Computed values

[HSE06] rhombohedral In4 S1 Se3 [R3m], carriers: electrons: electron mass in HSE06 without spin-orbit coupling, in the lightest direction = 0.13 mₑ, electron mass in HSE06 without spin-orbit coupling, in the heaviest direction = 0.16 mₑ, assured density-of-states mass of the electrons in HSE06 without spin-orbit coupling = 0.15 mₑ, complexity factor of the electrons in HSE06 without spin-orbit coupling = 0.90, assured complexity factor of the electrons in HSE06 without spin-orbit coupling = 0.90, least vertical distance from the electrons' band to the next, near its edge, in HSE06 without spin-orbit coupling = 1.03 eV
[HSE06] orthorhombic Ba2Ta2O7 (barium tantalum oxide) [Cmcm], carriers: electrons: electron mass in HSE06 without spin-orbit coupling, in the lightest direction = 0.52 mₑ, electron mass in HSE06 without spin-orbit coupling, in the heaviest direction = 7.09 mₑ, assured density-of-states mass of the electrons in HSE06 without spin-orbit coupling = 1.58 mₑ, complexity factor of the electrons in HSE06 without spin-orbit coupling = 1.4, assured complexity factor of the electrons in HSE06 without spin-orbit coupling = 1.4, least vertical distance from the electrons' band to the next, near its edge, in HSE06 without spin-orbit coupling = 0.03 eV